First-principles data

When Sn₄GeSiC₂ [No. 6] (2 GPa) is calculated with DFT (r2SCAN), the volume per atom is 21.8 A^3/atom.
When BaVAsO₆ [No. 163] is calculated with PET-MAD-S 1.6+D3(BJ) (machine-learned potential), the volume per atom is 13.6 A^3/atom.